Calculated properties

* free-standing (101)-oriented film of polar orthorhombic HfO$_{2}$ (Pmn21, 8 cation layers thick), indexing cell: 3.4 × 5.1 × 3.8 Å, surfaces: bare, face naming: by as-cut polarization: r2SCAN+rVV10 (remark: not checked against measurements; the film left that phase as it relaxed, and what it became depends on the search) ⟨M–O⟩ bond length of 2-coordinated O at the positive polar (P⁺) termination 2.01 Å, mean Bader partial charge on oxygen atoms bridging 2 cations at the face toward which the polarization points -1.27 e, ⟨M–O⟩ bond length of 3-coordinated O at the positive polar (P⁺) termination 2.08 Å, mean Bader partial charge on oxygen atoms bridging 3 cations at the face toward which the polarization points -1.31 e
* free-standing (110) slab of monoclinic (P21/c) ZrO$_{2}$ with 8 cation layers, biaxial strain ε = +1.5%, bare surfaces: r2SCAN+rVV10 (remark: not checked against measurements) mean bond distance from surface O to its 2 nearest-neighbor cations 1.99 Å, mean Bader charge q$_{B}$ of μ_2-O at the surface -1.25 e, mean bond distance from surface O to its 3 nearest-neighbor cations 2.13 Å, mean Bader charge q$_{B}$ of μ_3-O at the surface -1.32 e
* Pca2_1 Hf$_{0.5}$Zr$_{0.5}$O$_{2}$ (011) slab in vacuum (8 cation layers), [001] polar axis, Hf and Zr on alternating atomic planes, coverage per 37 Å² of 1 OH⁻ (positive face) and 1 H⁺ (negative face): r2SCAN+rVV10 (remark: not checked against measurements) ⟨M–O⟩ bond length of 2-coordinated O at the positive polar (P⁺) termination 1.98 Å, mean Bader partial charge on oxygen atoms bridging 2 cations at the face toward which the polarization points -1.25 e, ⟨M–O⟩ bond length of 3-coordinated O at the positive polar (P⁺) termination 2.10 Å, mean Bader partial charge on oxygen atoms bridging 3 cations at the face toward which the polarization points -1.30 e, mean bond distance of OH with 1 neighboring cation at the surface with positive polarization charge 1.93 Å, ⟨q$_{Bader}$⟩ for OH coordinated by 1 cation on the positive polar face -0.63 e